Task: estimate the r²SCAN on an unrelaxed geometry taken from a crystal result for gaseous Mn2(C8H20O4Sb)4 (from the crystal with space group P-1, 1 formula unit per primitive cell).
Answer: energy of the S = 5 state relative to the broken-symmetry S = 0 state 0.0 kJ/mol, energy of the S = 4 state relative to the broken-symmetry S = 0 state 171 kJ/mol, energy of the broken-symmetry S = 2 state relative to the broken-symmetry S = 0 state 210.0 kJ/mol, energy of the S = 3 state relative to the broken-symmetry S = 0 state 344 kJ/mol, energy of the S = 1 state relative to the broken-symmetry S = 0 state 423 kJ/mol and energy of the S = 0 state relative to the broken-symmetry S = 0 state 702 kJ/mol